Calculations on the (10-10) surface plane of HfRhAs (P-62m, No. 189) (22.9 Å thin film) with r2SCAN+D3(BJ)-ATM yield a WF of 3.73 eV.
With HSE06, we obtain for the (1 1 0) surface plane of WIr2In (P4/mmm, No. 123) (12.1 Å thin film) a DOS within ~0.2 eV of EF of 0.444 states/eV per atom.
Calculations on neutral antisite Co on the Si sublattice (Co_{Si}) (site 1 of 3) in Co6Hf2ZrSi6 (C2/m, No. 12) (30-atom supercell) with r2SCAN yield an average outward movement of the atoms coordinating the defect site of -0.031 angstrom and a greatest distance moved by any host atom of 0.075 angstrom.
With HSE06, we obtain for Ir5Rh4 (I4/mmm) a DOS within ~0.2 eV of EF of 0.768 states/eV per atom.
With OFR2, we obtain for BaGaP2O8 (P-3, No. 147) a DOS within ~0.4 eV of EF of 0.665 states/eV per atom.
With HSE06, we obtain for Pt-site Sc (Sc_{Pt}) (10-fold site) in Pt3Ge2 (Cmcm, No. 63) (1 in every 18 substituted) a substitution energy E_sub of -1.14 eV.
Calculations on Sc3RhNi2Si2Ge (Pm) with LAK yield a DOS within ~0.4 eV of EF of 0.466 states/eV per atom.
Calculations on a neutral Tc vacancy (6-fold site) in C14 Laves phase ScTc2 (P63/mmc) (36-atom cell) with HSE06 yield a DOS within ~0.4 eV of EF of 0.695 states/eV per atom.
Calculations on a neutral H interstitial in MgFeCr3AlO8 (R3m) (28-atom cell) with r2SCAN (remark: not the ground state) yield a total spin magnetic moment of the cell of 25 μB and a highest spin moment of any atom of 3.237 μB.
Calculations on Al substituting for Ge (site 1 of 2) in Ge2BiGaTe5 (R3m) (12.5% Al) with LDA yield a DOS within ~0.4 eV of EF of 0.357 states/eV per atom.
With WC, we obtain for Ga-site Ge (Ge_{Ga}) (site 2 of 4) in InGa2AsSb2 (P3m1, No. 156) (1 in every 12 substituted) (remark: doubtful: it includes the strain energy of another functional's geometry) a substitution energy E_sub of 0.81 eV.
With r2SCAN+D3(BJ), we obtain for the (0 1 0) surface plane of copper(III) oxide (Fdd2, No. 43) (8.9 Å thin film) (remark: doubtful: the gap is so narrow that the bands may be crossed or inverted) a calculated Eg^dir of 0.395 eV.
With r2SCAN, we obtain for the (1 0 0) surface plane of Mo2Rh2Pt5 (C2/m, No. 12) (4.1 Å thin film) an average distance from each atom to its closest neighbor of 2.576 angstrom, a z_max − z_min of the slab's atomic positions of 2.794 angstrom and a minimum interatomic distance of 2.533 angstrom.
Calculations on La4AgZn3 (P4/mmm, No. 123) with PBEsol yield a DOS within ~0.4 eV of EF of 0.969 states/eV per atom.
Calculations on zirconium germanate (C2/c, No. 15) with PBE0 yield a calculated maximum gap around the Fermi energy of 6.527 eV and a calculated energy gap between occupied and unoccupied states of 6.527 eV.
With HSE06, we obtain for the (001) surface of ZrNiGe (Pnma) (3.6 Å film) a WF of 3.43 eV.
With r2SCAN, we obtain for the (0 0 1) surface plane of Ca3TaN3 (Cmcm, No. 63) (5.1 Å thin film) an EA of 2.01 eV.
Calculations on Ag2AlInSe4 (C2, No. 5) with HSE06 yield a calculated VBM–CBM gap of 1.62 eV.
With HSE06, we obtain for the (11-20) surface plane of In3Ga2As2Sb3 (R3m, No. 160) (8.8 Å thin film) a calculated Eg^dir of 1.383 eV.
Calculations on Mg2Au3Cu (Cmmm, No. 65) with r2SCAN (remark: doubtful) yield a DOS within ~0.4 eV of EF of 0.255 states/eV per atom.
Calculations on a 2D slab of SrThBr6 (Pmma, No. 51) (1-layer slab) with r2SCAN+D3(BJ) yield a harmonic mean of the directional hole effective masses of 1.032 m_e.
With LDA, we obtain for the (11-20) surface of CsReCl6 (R-3) (14.0 Å film) (remark: doubtful: it includes the strain energy of another functional's geometry) a specific surface energy of 0.15 J/m^2.
With r2SCAN, we obtain for Ag-site Ni (Ni_{Ag}) (site 2 of 3) in Ag3Cu5 (P4mm, No. 99) (1 in every 12 substituted) a substitution energy E_sub of 0.16 eV.
Calculations on the (0 1 0) surface plane of Ca2SnSe4 (Pbam, No. 55) (11.7 Å thin film) with r2SCAN yield a calculated Eg^dir of 1.084 eV.